Computed values

compound; symmetry; case; experimental value; method; remark; result
HgZnS2; R3m; neutral Zn-on-Hg antisite, 28-atom cell; -; evGW0@r2SCAN; -; "computed width of the largest electronic gap close to EF 1.266 eV; computed gap between the highest occupied and lowest unoccupied levels 1.266 eV"
GaZn2Ag9; P4/mmm; neutral Zn-on-Ag antisite (site 4 of 4), 24-atom cell; -; r2SCAN+D4; -; D(E) averaged from about 0.4 eV below to about 0.4 eV above EF 0.272 states/eV per atom
GaPdBa; P213; -; -; HSE12; -; computed Eg 0.00 eV
Ru2MoNb3; Cmmm; -; -; HISS; -; computed Eg 0.00 eV
calcium orthostannate; Pbam; Sc dopant on a Ca site, 1 in 8; undoped Ca2SnO4 (Pbam): band gap 5.05 eV; r2SCAN+D3(BJ); -; "computed width of the largest electronic gap close to EF 3.396 eV; computed gap between the highest occupied and lowest unoccupied levels 0.000 eV"
Sc2Zn2Sn; P4/mbm; neutral Sc-on-Zn antisite, 30-atom cell; -; DFT (LDA); -; D(E) averaged from about 0.4 eV below to about 0.4 eV above EF 0.628 states/eV per atom
ZrTa2N4; Cmcm; -; -; DFT-PBEsol; -; D(E) averaged from about 0.4 eV below to about 0.4 eV above EF 0.375 states/eV per atom
AlNaPH; P63mc; neutral Cu interstitial defect, 72-atom cell; -; DFT-PBEsol; doubtful; "cell spin magnetic moment 0.155 Bohr magnetons; max. atomic spin moment ms 0.001 Bohr magnetons"
MnPdLaGe2; I-4m2; (100) face, 6.4 Å film; -; HISS; -; "D(E) averaged from about 0.2 eV below to about 0.2 eV above EF 0.437 states/eV per atom; spin polarization near the Fermi level 32.36 %; max. atomic spin moment ms 4.292 Bohr magnetons"
Zn2Cd5S6Se; R3m; neutral S vacancy (site 3 of 6), 42-atom cell; -; HISS; -; "computed width of the largest electronic gap close to EF 2.428 eV; computed gap between the highest occupied and lowest unoccupied levels 2.428 eV"
Y5Sc4Rh4; I4/m; (101) surface, 11.8 Å film; -; DFT-PBEsol; -; vacuum work function 3.09 eV
NiCo2Mn; P4/mmm; -; -; BEEF-vdW; -; "D(E) averaged from about 0.4 eV below to about 0.4 eV above EF 1.424 states/eV per atom; spin polarization near the Fermi level -24.08 %; max. atomic spin moment ms 3.076 Bohr magnetons"
Ni2Mn; I41/amd; (001) face, 16.2 Å film; -; DFT-HSE06; -; vacuum work function 4.41 eV
RhSrF6; R-3m; (11-20) face, 3.6 Å film; -; DFT-HSE06; -; computed Eg 2.49 eV
Tc2P3; C2/m; (100) face, 20.4 Å film; -; DFT-r2SCAN; -; vacuum work function 5.23 eV
Sc7CBr12; R3; -; -; DFT (LDA); doubtful: a missing or small moment may come from starting with too little spin, or none; D(E) averaged from about 0.4 eV below to about 0.4 eV above EF 0.416 states/eV per atom
Sc2KRbAs2O; I4mm; -; -; DFT-PBEsol; -; cell volume per atom 23.3 Å3/atom
SnCdAg2Se4; Pm; In dopant on a Cd site, 1 in 4; -; DFT (LDA); doubtful: it includes the strain energy of another functional's geometry; substitution energy E_sub -0.53 eV
ordered Mg0.125Zn0.875O; Cm; neutral Zn vacancy (site 1 of 7), 32-atom cell, from the pure elements; -; PBEsol+D3; doubtful: it includes the strain energy of another functional's geometry; E_form 6.26 eV
SnHf2S4Se2; Cm; freestanding sheet, 2 layers; -; rev-vdW-DF2; doubtful; electron affinity (EA) 5.60 eV
PtOF2; Pca21; freestanding sheet, 1 layer; -; SevenNet-l3i5+D3(BJ) (machine-learned potential); -; cleavage energy Ecl 0.13 J m⁻²
Ga3Al3N5P; Pm; neutral N vacancy (site 5 of 5), 24-atom cell, from the pure elements; -; BEEF-vdW; -; E_form 3.68 eV
NbHf2CN2; I4mm; Zr dopant on a Hf site (next to 4 C and 2 N), 1 in 10; -; TM; -; D(E) averaged from about 0.4 eV below to about 0.4 eV above EF 0.310 states/eV per atom
Sn3Cu2; -; (0001) thin film, about 13 Å thick, with Al for the outermost Sn; -; DFT-PBEsol; -; vacuum work function 4.20 eV